Computed values

Formula; Symmetry; System; Method; Remark; Result
ordered Hg0.75Zn0.25Te; No. 215; -; hybrid DFT (HSE06); -; theoretical smallest direct band-gap energy Eg,dir 0.49 eV
Cd2 Hg1 Na2 Te4(100) surface; No. 15; -; DFT (r2SCAN); -; surface energy γ 0.2 J/m²
Nb2 O7 Sn2; No. 12; -; DFT (r2SCAN); -; "density ρ 5.66 g/cm3; decomposition energy (negative if stable) 100 meV per atom; energy of cohesion 5.84 eV atom⁻¹"
N3 Sc4(01-15) surface; No. 166; -; DFT (r2SCAN); -; vacuum work function 2.9 eV
Ba3 F3 Hf3 O8 Rb1; No. 129; -; r²SCAN+rVV10; or more; "largest principal value of the conduction-band effective mass tensor 50 m₀; largest principal effective mass of holes 50 m₀"
Al3 As6 In4 Li1 Te2; No. 81; neutral Te-site vacancy, Te-rich; r²SCAN+rVV10; -; E_f 1.6 eV
BaYAgSe3; Cmcm; -; DFT (r2SCAN); -; theoretical band gap 1.7 eV
LaCu3; R-3m; (11-26) surface; r²SCAN+rVV10; -; vacuum work function 3.1 eV
CsTi2W8Si20N40; Pm; (010) surface, slab: large; RPBE; -; Ead of O using RPBE 3.33 eV
ordered K0.5Na0.5Ga0.5Al0.5F3; No. 160; -; DFT (r2SCAN); -; theoretical smallest direct band-gap energy Eg,dir 5.29 eV
Ag1 I2 Tl1; No. 140; -; DFT (r2SCAN); -; "density ρ 6.83 g/cm3; decomposition energy (negative if stable) 3 meV per atom; energy of cohesion 2.40 eV atom⁻¹"
B2 O6 Sr1 Zr1; No. 148; -; DFT (r2SCAN); -; E_f -3.2 eV atom⁻¹
ordered Ba0.5Sr1.5TiGeO6(100) surface; No. 123; -; DFT (r2SCAN); -; surface energy γ 1.2 J/m²
MgHfAs2; I41/amd; -; DFT (r2SCAN); -; "density ρ 7.15 g/cm3; decomposition energy (negative if stable) 21 meV per atom; energy of cohesion 4.36 eV atom⁻¹; Fermi-level density of states 0.07 per eV per atom"
As1 Cd1 Li1 S3 Sr3; No. 160; -; DFT (r2SCAN); -; bulk modulus 51 GPa
O1 Sn1 Sr3; No. 194; -; hybrid DFT (HSE06); -; theoretical band gap 0.7 eV